Computed values

1. ZnTe (zinc telluride) (P6<sub>4</sub>22, #181), at 4 gigapascals: TASK m<sub>e</sub>* 0.24 m_e; vs observed: ZnTe (F-43m) at ambient pressure: electron mass = 0.12 m_e (weighted average over directions)
2. W3Co2Al3 (P-62m): hybrid DFT (HSE06) average DOS within approximately ±0.2 eV of the Fermi level 0.369 states/eV per atom, VRH shear modulus G 75.14 GPa, Young's modulus E in the Hill approximation 202.0 GPa, stiffness matrix element C11 270.2 GPa, stiffness matrix element C12 182.9 GPa, stiffness matrix element C13 148.1 GPa
3. SnPt2SeS2 (C2/m): PET-OMat-S (machine-learned potential) VRH shear modulus G 28.16 GPa, Young's modulus E in the Hill approximation 72.60 GPa, Hill-averaged Poisson ratio 0.289, longitudinal wave speed c<sub>L</sub> in a polycrystal 3.351 km/s, transverse sound velocity v<sub>t</sub> of the polycrystalline aggregate 1.826 km/s, Debye temperature from elastic constants 218.5 K
4. CsGdO2 (P63/mmc): DFT (PBEsol) enthalpy of formation -2.71 eV/atom